Simulation summary

crystal	space group	case	method	remark	work function [eV]
Co2PtNi2Al5	P4/mmm	(110) surface, 6.0 Å film	r2SCAN+rVV10	-	4.98
Ru2GeSn(110) surface	P4/mmm	8.7 Å film	DFT (PBEsol)	-	4.73
TaNi4P2(001) surface	P42/mnm	8.7 Å film	HSE06 hybrid DFT	-	4.76
Ta4Ru5Zn(110) surface	P4/mmm	8.9 Å film	r2SCAN+SOC	-	4.69
Ba3AuAg3	-	(100) film, about 11 Å thick (on the ordered crystal's own axes)	HSE06 hybrid DFT	doubtful: this k-mesh is coarse for a metal	2.49
CaAuAs	-	(11-20)-oriented film, about 11 Å thick (on the ordered crystal's own axes), with Bi for the outermost As	r2SCAN meta-GGA	doubtful	3.61
Hf5RhSb2	I4/mcm	(100) surface, 10.9 Å film	r2SCAN meta-GGA	-	4.18
Hf3S2SeTe3	Cm	isolated sheet, 1 layer	rev-vdW-DF2	-	4.94
ScAsS(100) surface	P4/nmm	9.1 Å film	HSE06 hybrid DFT	doubtful	5.16
Ni2Zn2Ge(10-10) surface	P-3m1	6.8 Å film	r2SCAN meta-GGA	-	4.45
Ru4PdSi5(110) surface	P4/mmm	8.3 Å film	r2SCAN meta-GGA	-	4.93
VMnGa(110) surface	I4mm	12.6 Å film	DFT (PBEsol)	-	4.76
NbRh(001) surface	P2/m	18.0 Å film	DFT (PBEsol)	-	4.53
AgSeO3	P21/m	sheet, 2 layers	HSE03	-	6.12
ScZr2In3	Cmmm	(010) surface, 13.3 Å film	r2SCAN meta-GGA	-	3.94
LaRh2(10-10) surface	P63/mmc	9.3 Å film	r2SCAN+SOC	-	2.70
Ti2V2Mn(110) surface	I4/mmm	6.4 Å film	r2SCAN meta-GGA	doubtful	4.48
HfTa4Si3	I4/mcm	(101) surface, 11.3 Å film	optB88-vdW	-	3.96
Ru2Rh(10-11) surface	P-3m1	9.2 Å film	DFT (PBEsol)	-	4.98
PdAuSnBi(11-20) surface	P3m1	6.4 Å film	DFT (PBEsol)	-	4.45
Ba2As(110) surface	Fm-3m	10.9 Å film	HSE06 hybrid DFT	-	2.34
V3Ru4Zn(11-20) surface	R-3m	10.5 Å film	WC	-	4.54
HfZr2Cu(110) surface	P4/mmm	6.7 Å film	mBEEF	-	3.81
Sc4Ag2InAl(10-10) surface	R-3m	7.0 Å film	DFT (PBEsol)	-	3.65
V2RhPd2(110) surface	I4/mmm	3.8 Å film	HSE06 hybrid DFT	-	4.71
Rh5Zn4Si(101) surface	P4/mmm	11.6 Å film	HSE06 hybrid DFT	-	3.95
Mg4Y5Zn(110) surface	P4/mmm	10.3 Å film	HSE06 hybrid DFT	-	3.56
Ni3Sn2Sb(110) surface	Cmcm	17.7 Å film	r2SCAN+rVV10	-	4.69
W4C3(11-20) surface	R-3m	4.5 Å film	DFT (PBEsol)	-	4.63
AgCrTe2(10-10) surface	R-3m	5.7 Å film	DFT (PBEsol)	-	4.86
Ni6In2N(111) surface	Fm-3m	17.3 Å film	r2SCAN meta-GGA	-	4.84
GdAl2Si2	P-3m1	(11-20) surface, 4.2 Å film	r2SCAN meta-GGA	-	3.94